Q: What does HSE06 give for interstitial O near the interface of SiO2 on Si3N4 (2.4 Å into the amorphous Si3N4 from interface 1, bonded to 2 Si at charge 0, bonded to 2 Si at charge -2) (remark: one site in one model; this method missed its lab check)?
A: The (0/-2) charge transition level above the VBM of amorphous Si₃N₄ is 1.92 eV, the E_c − E(0/-2), amorphous Si₃N₄ is 2.52 eV, the (0/-2) charge transition level above the VBM of amorphous SiO₂ is 4.34 eV and the E_c − E(0/-2), amorphous SiO₂ is 3.13 eV.